First-principles data

trirutile nickel antimonate, (100)-oriented surface, 4.7 Å thin film by HISS -> electron affinity χ 5.82 eV